Within r²SCAN+rVV10, the clean RuAl(110) surface after uptake of 4.0 N atoms/nm² (surface unit cell of 1.00 nm²) (remark: from a provisional projection; r2SCAN+rVV10's magnetism here may be an artefact) is found to have an initial-state average ICOHP of the back bonds to Ru left unbroken, for surface Al that gains 1 added N neighbors of -1.89 eV and an average Al-Ru back-bond ICOHP after surface modification (unbroken bonds, surface Al with 1 added N) of -1.67 eV.